First-principles data

## SrAg6In6 (space group Immm)
r²SCAN results
electric field gradient Vzz at Sr: -1.18 ×10²¹ V/m²
Sr quadrupolar asymmetry parameter ηQ: 0.19
size of the Sr NMR quadrupolar coupling CQ: 8.69 MHz
maximum strontium nuclear quadrupole resonance (NQR) frequency: 1.44 MHz

## Ag4ZnIn intermetallic (space group C2/m)
r²SCAN results
electric field gradient Vzz at Zn: 2.93 ×10²¹ V/m²
Zn quadrupolar asymmetry parameter ηQ: 0.06
size of the Zn NMR quadrupolar coupling CQ: 8.63 MHz
maximum zinc nuclear quadrupole resonance (NQR) frequency: 2.59 MHz
electric field gradient Vzz at In: 5.07 ×10²¹ V/m²
In quadrupolar asymmetry parameter ηQ: 0.21

## Rb3Ac2USe6 (space group C2/m)
r2SCAN+rVV10 results
electric field gradient Vzz at Ac: 11.4 ×10²¹ V/m²
Ac quadrupolar asymmetry parameter ηQ: 0.00

## C14H10CuN2O11Sr (space group P-1)
r2SCAN+rVV10 results
electric field gradient Vzz at Sr: 3.20 ×10²¹ V/m²
Sr quadrupolar asymmetry parameter ηQ: 0.99
size of the Sr NMR quadrupolar coupling CQ: 23.6 MHz
maximum strontium nuclear quadrupole resonance (NQR) frequency: 3.59 MHz
electric field gradient Vzz at Cu: -11.3 ×10²¹ V/m²
Cu quadrupolar asymmetry parameter ηQ: 0.28

## Ba2Mg5In3 intermetallic (space group Ibam)
r²SCAN results
electric field gradient Vzz at Ba: 3.50 ×10²¹ V/m²
Ba quadrupolar asymmetry parameter ηQ: 0.02
size of the Ba NMR quadrupolar coupling CQ: 20.0 MHz
maximum barium nuclear quadrupole resonance (NQR) frequency: 9.99 MHz

## Ti5TaCo6 (space group Immm)
r²SCAN results
electric field gradient Vzz at Ta: -1.09 ×10²¹ V/m²
Ta quadrupolar asymmetry parameter ηQ: 0.56
size of the Ta NMR quadrupolar coupling CQ: 83.2 MHz
maximum tantalum nuclear quadrupole resonance (NQR) frequency: 17.2 MHz

## ordered Ba0.5Ca0.5SO4 (space group P-3m1)
r²SCAN results
electric field gradient Vzz at Ba: -8.80 ×10²¹ V/m²
Ba quadrupolar asymmetry parameter ηQ: 0.00
size of the Ba NMR quadrupolar coupling CQ: 50.2 MHz
maximum barium nuclear quadrupole resonance (NQR) frequency: 25.1 MHz
electric field gradient Vzz at Ca: -2.27 ×10²¹ V/m²
Ca quadrupolar asymmetry parameter ηQ: 0.00

## Pr2Co2Al intermetallic (space group Immm)
r²SCAN results
electric field gradient Vzz at Co: -3.25 ×10²¹ V/m²
Co quadrupolar asymmetry parameter ηQ: 0.61
size of the Co NMR quadrupolar coupling CQ: 33.0 MHz
maximum cobalt nuclear quadrupole resonance (NQR) frequency: 6.80 MHz
electric field gradient Vzz at Al: 2.01 ×10²¹ V/m²
Al quadrupolar asymmetry parameter ηQ: 0.63